Calculated properties

With r2SCAN meta-GGA, we obtain for CrC2 [P6/mmm] (in the CrB2 lattice) a magnetic moment of 0.9 μB/atom.
Calculations on SrMnF6 [P312] (in the CaMnF6 lattice) with GGA-PBEsol yield a magnetic moment of 0.4 μB/atom.
With PBEsol+SOC, we obtain for ErIrSi3 [I4mm] a magnetic moment of 0.5 μB/atom.
With DFT-LDA, we obtain for CoHgF2 [R-3m] (noncoplanar tetrahedral spin state) a magnetic moment of 0.0 μB/atom.
With LDA+U, we obtain for Ag2CrS2F [P-3m1] (FM configuration) a magnetic moment of 0.5 μB/atom.
With DFT-LDA, we obtain for Ce2CuRuSi2 [P-4m2] a magnetic moment of 0.1 μB/atom.
Calculations on CaCr2S4 [P2/m] (spin spiral, turn angle 120°) with GGA-PBEsol yield a magnetic moment of 0.0 μB/atom.
Calculations on Ba3CaTi4O10 [I4/mmm] with GGA-PBEsol yield a magnetic moment of 0.0 μB/atom.